Calculated properties

bcc Mo Σ5 (310)[001] symmetrical tilt grain boundary with Ge impurity, on a Mo site at a distance of 1.2 Å from the grain boundary plane, 1 solute atom per 0.78 nm² of boundary by DFT-r2SCAN (remark: this method missed its lab check) → segregation energy relative to a substitutional site in bulk Mo (negative = favorable segregation) -0.63 eV